- Sc₂WC₃ [No. 71]: r2SCAN meta-GGA density 7.51 g/cm3, signed distance to the hull of all other phases (positive above) 7 meV/atom, cohesion energy 7.03 eV atom⁻¹, electronic DOS g(E_F) 0.14 per eV per atom
- In₄Te₅ [No. 164]: r2SCAN+rVV10 density 6.60 g/cm3, signed distance to the hull of all other phases (positive above) 25 meV/atom, cohesion energy 2.97 eV atom⁻¹, electronic DOS g(E_F) 0.21 per eV per atom
- ordered Ta₀.₅Nb₀.₅N [No. 187]: r2SCAN meta-GGA density 11.58 g/cm3, signed distance to the hull of all other phases (positive above) 16 meV/atom, cohesion energy 7.33 eV atom⁻¹, electronic DOS g(E_F) 0.04 per eV per atom
- Ba₃Al₄O₉ [No. 163]: r2SCAN meta-GGA density 3.99 g/cm3, signed distance to the hull of all other phases (positive above) 133 meV/atom, cohesion energy 6.02 eV atom⁻¹
- LiScNiSi [No. 216]: r2SCAN meta-GGA density 4.40 g/cm3, signed distance to the hull of all other phases (positive above) 26 meV/atom, cohesion energy 4.39 eV atom⁻¹
- Ca₅P₈ [No. 12]: r2SCAN meta-GGA density 2.54 g/cm3, signed distance to the hull of all other phases (positive above) -43 meV/atom, cohesion energy 3.97 eV atom⁻¹
- half-Heusler YAuSn: r2SCAN meta-GGA density 8.95 g/cm3, signed distance to the hull of all other phases (positive above) -176 meV/atom, cohesion energy 4.56 eV atom⁻¹
- MoPO₄ [No. 63]: r2SCAN+U density 4.46 g/cm3, signed distance to the hull of all other phases (positive above) -93 meV/atom
- ZrMo₄O₁₄ [No. 2]: rev-vdW-DF2 density 4.06 g/cm3, signed distance to the hull of all other phases (positive above) 43 meV/atom
- YScSi₂O₄N₂ [No. 61]: r2SCAN meta-GGA density 4.13 g/cm3, signed distance to the hull of all other phases (positive above) 27 meV/atom, cohesion energy 6.69 eV atom⁻¹
- Sc2AlO4 [Fd-3m]: r2SCAN meta-GGA density 3.85 g/cm3, signed distance to the hull of all other phases (positive above) 153 meV/atom, cohesion energy 6.68 eV atom⁻¹, electronic DOS g(E_F) 0.23 per eV per atom
- PbV₂O₆ (lead metavanadate) [No. 12]: r2SCAN+U density 4.89 g/cm3, signed distance to the hull of all other phases (positive above) 16 meV/atom [experimental value: PbV2O6 (Pnma): density = 5.88 g/cm³]